Simulation summary

With r2SCAN (Freysoldt), we obtain for fourfold vacancy in HfO2 at Δμ(O) = −4.5 eV a depth of the first electron of 2.15 eV, a correlation energy U of 0.404 eV and a binding energy of 0.000 eV.